Simulation summary

delta′-niobium nitride, O_N defect, 1-in-18 replacement by DFT-PBEsol => lattice constant a 2.956 Å, lattice constant c 5.523 Å, mean distance from the doped site to its 6 nearest neighbours 2.229 Å, change in volume per atom 0.238 %
ThGe2 (space group Cmmm) by DFT (r2SCAN) => lattice constant a 4.012 Å, lattice constant b 16.93 Å, lattice constant c 4.152 Å